* SnPbTe2 [P4/mmm]: r²SCAN+rVV10 (remark: doubtful: the cell and its end members may not have kept one structure) mixing enthalpy with respect to Fm-3m SnTe and Fm-3m PbTe 7.372 meV per atom